According to r²SCAN, Sr3B2O6 (R-3c, rhombohedral) has an effective mass of holes in the a–b plane of 2.0 mₑ and a hole mass parallel to the c-axis of 14 mₑ.
According to r²SCAN+U, spodiosite-type CrCa2O4Cl has an effective hole mass parallel to b of 15 mₑ, a hole mass parallel to the c-axis of 28 mₑ and a hole effective mass along the a axis of 31 mₑ.
At the r²SCAN+U level, the cesium copper cobalt fluoride Cs2Cu3CoF10 (P-1, triclinic) shows a hole effective mass at 19° from [110] of 2.9 mₑ and an effective mass of holes at 18° to the b-axis of 14 mₑ.
Experiment gives TiO2 (anatase, I41/amd) a hole mass of 0.8 m_e. At the r²SCAN level, the titanium oxide TiO2 (C2/m, monoclinic) shows a hole effective mass at 34° from [101] of 0.92 mₑ, a hole effective mass at 20° from [10−1] of 2.2 mₑ and an effective hole mass parallel to b of 2.2 mₑ.
According to r²SCAN+rVV10, C13H16N4O5 (Cc, monoclinic) has an effective hole mass along a direction 3° from the a axis of 6.9 mₑ and an effective hole mass parallel to b of 12 mₑ.
According to r²SCAN+U+rVV10, the rubidium titanium bromide Rb3Ti2Br9 (Cmc21, orthorhombic) has an effective hole mass parallel to b of 4.0 mₑ, a hole effective mass along the a axis of 11 mₑ and a hole mass parallel to the c-axis of 19 mₑ.
At the r²SCAN level, the lanthanum nickel gallium selenide La2NiGaSe5 (Cmc21, orthorhombic) shows a hole effective mass along the a axis of 0.74 mₑ, a hole mass parallel to the c-axis of 2.3 mₑ and an effective hole mass parallel to b of 2.9 mₑ.
At the r²SCAN+rVV10 level, C10H18O3 (P-1, triclinic) shows a hole effective mass at 9° from [1−10] of 10 mₑ and a hole effective mass at 4° from [110] of 45 mₑ.
According to r²SCAN+rVV10, C13H16N2S (P-1, triclinic) has a valence-band hole effective mass at an angle of 5° to c of 3.5 mₑ, a hole effective mass mh* at 13° from the b* axis of 9.9 mₑ and an effective hole mass along a direction 15° from the a axis of 33 mₑ.
At the r²SCAN+U+rVV10 level, the sodium manganese indium chloride NaMnInCl4 (P21/m, monoclinic) shows a hole mass parallel to the c-axis of 0.73 mₑ and an effective hole mass parallel to b of 3.0 mₑ.
According to r²SCAN, RbNbO8P2 (P21/c, monoclinic) has an effective hole mass along a direction 7° from the a axis of 8.1 mₑ, a valence-band hole effective mass at an angle of 7° to the reciprocal axis c* of 26 mₑ and an effective hole mass parallel to b of 29 mₑ.
At the r²SCAN level, matlockite-type SrBrF (P4/nmm) shows an effective mass of holes in the a–b plane of 3.9 mₑ and a hole mass parallel to the c-axis of 12 mₑ.
At the r²SCAN+rVV10 level, the potassium sodium indium chloride KNa2In3Cl6 (C2/m, monoclinic) shows a valence-band hole effective mass at an angle of 16° to c of 4.4 mₑ, an effective hole mass parallel to b of 8.6 mₑ and a valence-band hole effective mass at an angle of 16° to the reciprocal axis a* of 9.6 mₑ.
According to r²SCAN+U, MnSr2Si2O7 melilite has a hole mass parallel to the c-axis of 38 mₑ.
According to r²SCAN, Rb2KNaH4 (Cmcm) has an effective hole mass parallel to b of 1.8 mₑ, a hole effective mass along the a axis of 2.3 mₑ and a hole mass parallel to the c-axis of 2.6 mₑ.
According to r²SCAN+rVV10, V2Te3 (C2/m) has an effective hole mass parallel to b of 0.22 mₑ, an effective hole mass along a direction 2° from the a axis of 2.5 mₑ and a valence-band hole effective mass at an angle of 2° to the reciprocal axis c* of 16 mₑ.